Simulation summary

Formula	Space group	Case	Theory	Lattice constant a [Å]	Lattice parameter c [Å]	D_calc [g cm⁻³]	Average nearest-neighbour interatomic distance [Å]	Minimum first-shell distance around Mo [Å]	Distance from molybdenum to the furthest atom in its first coordination sphere [Å]
hexagonal MoReSe₄	P6̄m2, no. 187	at 4.5 GPa	r²SCAN+D3(BJ)	3.255	12.32	8.786	2.505	2.511	2.511